compound; system; theory; pore widening, taken as the average in-plane shift of the nearest atoms away from the guest [angstrom]
atomic neon (one atom) on a freestanding monolayer h-BN nanosheet with a single N-site vacancy; defect relaxes to a structure with nonequivalent sides, one referred to as upper, at the TS for threading through; r2SCAN+rVV10; 0.56